Calculated properties

r2SCAN+rVV10 run on KYb3Si5 [Cmcm], (010) surface finished: WF = 1.8 eV
r²SCAN run on BaNi2Ge2 [I4/mmm], (103) facet, spin-paired calculation finished: WF = 3.2 eV
GGA-PBE run on Rb4LiSiO4 [I-4], (110) facet finished: WF = 1.9 eV
r2SCAN+rVV10 run on La3Ni4Ge2Si2 [I4/mmm], (001) facet, spin-paired calculation finished: WF = 2.5 eV
r2SCAN+rVV10 run on Hf2Sb3Te [P4/nmm], (001) facet finished: WF = 4.4 eV
GGA-PBE run on BaIr2B2 [I4/mmm], (001) facet finished: WF = 2.0 eV
r2SCAN+rVV10 run on BiIrTe [P21/c], (100) facet finished: WF = 4.8 eV
GGA-PBE run on Ba2Bi3 [Immm], (011) facet finished: WF = 3.1 eV
r2SCAN+rVV10 run on ThOs [Cmcm], (010) facet finished: WF = 3.2 eV
r²SCAN run on Ho3Ir [Pnma], (010) facet finished: WF = 2.9 eV
GGA-PBE run on ZrHg [P4/mmm], (110) facet finished: WF = 3.9 eV
r²SCAN run on Nb3Sb4Te3 [Im-3m], (321) facet finished: WF = 4.5 eV